Calculations on Zr$_{2}$SrPbO$_{6}$ [Amm2] with DFT (PBEsol) (remark: doubtful: it includes the strain energy of another functional's geometry) yield an energy of formation of -2.95 eV per atom. Calculations on a sheet of GeSb$_{2}$S$_{4}$ with rev-vdW-DF2 yield an energy of formation of -0.29 eV per atom. With DFT (PBEsol), we obtain for TaHfO$_{4}$ [P4/mmm] an energy of formation of -3.01 eV per atom. With PET-OMat-S (machine-learned potential), we obtain for Al$_{2}$Ru$_{4}$NbTi [R-3m] an energy of formation of -0.69 eV per atom. With MACE-MPA-0 (machine-learned potential), we obtain for Ga$_{2}$InAs$_{3}$ [R3] an energy of formation of -0.30 eV per atom. Calculations on Ti$_{2}$ZrHfGe$_{2}$Si$_{6}$ [C2] with DFT (PBEsol) yield an energy of formation of -0.59 eV per atom. With PBE+D4, we obtain for In$_{2}$CaSi$_{2}$ [P4mm] an energy of formation of 0.07 eV per atom. Calculations on Pb3SO6 [Cmcm] with DFT-LDA yield an energy of formation of -1.53 eV per atom. In experiments on Pb3SO6 (P21/m), the formation enthalpy is -1.4231 eV/atom (298 K). Calculations on Zr10AlPb6Sn [P-31m] with AM05 (remark: doubtful: it includes the strain energy of another functional's geometry) yield an energy of formation of -0.41 eV per atom. With MACE-MPA-0 (machine-learned potential), we obtain for NbTaO$_{5}$ [P2/m] an energy of formation of -2.89 eV per atom. With DFT (PBE), we obtain for TaVO$_{4}$ [I4$_{1}$md] an energy of formation of -2.62 eV per atom. With DFT (PBEsol), we obtain for GeZrO$_{3}$ [Pnma] an energy of formation of -2.41 eV per atom. With DFT (PBEsol), we obtain for Ta$_{2}$SnBa$_{3}$O$_{9}$ [P-3m1] an energy of formation of -2.79 eV per atom. Calculations on VO$_{2}$ (vanadium dioxide) [I4/m] with DFT (PBEsol) (remark: doubtful: it includes the strain energy of another functional's geometry) yield an energy of formation of -2.38 eV per atom. Experimentally, V2O4 (P21/c) has a formation enthalpy of -342 kcal/mol (298 K). Calculations on BiMg$_{3}$PAs$_{2}$ [P-6m2] with PET-MAD-S 1.6 (machine-learned potential) yield an energy of formation of -0.24 eV per atom. Calculations on CuAgNb$_{2}$ [P4mm] with PET-MAD-S 1.6 (machine-learned potential) yield an energy of formation of 0.16 eV per atom. Calculations on VSi [Cmmm] with DFT (PBEsol) yield an energy of formation of -0.40 eV per atom. With SCAN, we obtain for TaSiC$_{2}$ [P3m1] an energy of formation of 0.05 eV per atom. With DFT-LDA, we obtain for CoFeMn [P3m1] (remark: doubtful: it includes the strain energy of another functional's geometry) an energy of formation of 0.06 eV per atom. With DFT (PBEsol), we obtain for YSc$_{2}$N$_{3}$ [Immm] (remark: doubtful: it includes the strain energy of another functional's geometry) an energy of formation of -1.97 eV per atom. With PET-OMAD-S (machine-learned potential), we obtain for InAlPAs [P3m1] an energy of formation of -0.31 eV per atom. With rev-vdW-DF2, we obtain for Ni2SSe [P4mm] an energy of formation of -0.30 eV per atom. With SevenNet-0+D3(BJ) (machine-learned potential), we obtain for PbBa$_{4}$O$_{5}$ [I4/mmm] an energy of formation of -2.35 eV per atom. With MACE-MPA-0 (machine-learned potential), we obtain for MoSeTe [P-3m1] (remark: doubtful: it includes the strain energy of another functional's geometry) an energy of formation of -0.45 eV per atom.